DFT results

tetragonal Pt<sub>4</sub>SeS<sub>3</sub> (space group P-4m2) by a search for surface states (r²SCAN) -> calculated extent of unoccupied surface states into the band gap 0.00 eV, calculated extent of occupied surface states into the band gap 0.17 eV, calculated total extent of surface states into the band gap 0.17 eV